Q: What does PET-OMat-S (machine-learned potential) give for Ga substituting for Te in Cs2TeO3 (space group P3) (1 in 6)?
A: The substitution energy E_sub is 1.04 eV.

Task: estimate the r2SCAN+SOC result for Ca_Au in Au2Nb3 (space group I4/mmm, #139) (1/10 substitution).
Answer: substitution energy E_sub 1.22 eV

Q: What does DFT (r2SCAN) give for Pt_Ni in Ni2RhZn3 (space group P4/mmm, #123) (1/8 substitution)?
A: The substitution energy E_sub is -0.70 eV.

Task: estimate the r2SCAN+SOC result for Sn_In in In2Zn (space group Fm-3m, #225) (1/16 substitution) (remark: doubtful: it includes the strain energy of another functional's geometry).
Answer: substitution energy E_sub 0.24 eV

Q: What does r2SCAN+SOC give for Sn_Ga in Ca2GaMg3 (space group R-3m, #166) (1/4 substitution)?
A: The substitution energy E_sub is -0.53 eV.

Task: estimate the SevenNet-l3i5 (machine-learned potential) result for Au_Hf in HfSiW (space group Pnma, #62) (1/8 substitution).
Answer: substitution energy E_sub 2.63 eV

Q: What does r2SCAN+rVV10 give for Pt substituting for Cu in CoAu2CuSn4 (space group P2/m) (1 in 4)?
A: The substitution energy E_sub is -1.10 eV.

Task: estimate the PBEsol+D3(BJ) result for Al_Cd (site 5 of 7) in Cd7STe6 (space group R3m, #160) (1/21 substitution) (remark: doubtful: it includes the strain energy of another functional's geometry).
Answer: substitution energy E_sub 0.27 eV